Calculations on ScB₆As₇ in R3 (at the lattice parameters of AlB₆As₇) with evGW@r²SCAN yield a calculated minimum direct band gap of 2.446 eV.

Calculations on KClF₆ in R3̄m (+1.6% (112̄0) biaxial strain) with BLYP+D3 yield a calculated energy band gap of 2.5 eV.